gaseous GeH3(NiPr2), name: (diisopropylamino)germane by B2GP-PLYP-D3(BJ)//ωB97X-D3(BJ) (remark: not checked against measurements) -> ionisation energy (vertical) 7.74 eV, adiabatic ionisation energy 7.31 eV
gaseous As(OMe)2, name: dimethoxoarsenic by ωB97M-V//ωB97X-D3(BJ) (remark: not checked against measurements) -> ionisation energy (vertical) 7.82 eV, adiabatic ionisation energy 6.93 eV, electron affinity at the fixed neutral geometry 0.65 eV, electron affinity (adiabatic) 0.95 eV, vertical detachment energy of the anion 1.13 eV
gaseous NbCl5(CO), name: carbonylpentachloroniobium by B2GP-PLYP-D3(BJ)//ωB97X-D3(BJ) (remark: not checked against measurements) -> ionisation energy (vertical) 10.75 eV, adiabatic ionisation energy 9.94 eV, electron affinity at the fixed neutral geometry 2.66 eV, electron affinity (adiabatic) 3.13 eV, vertical detachment energy of the anion 3.41 eV
gaseous RuH2, name: ruthenium dihydride by ωB97M-V//ωB97X-D3(BJ) (remark: not checked against measurements) -> ionisation energy (vertical) 8.36 eV, adiabatic ionisation energy to the rearranged cation 7.32 eV, electron affinity (adiabatic) 1.06 eV, vertical detachment energy of the anion 2.08 eV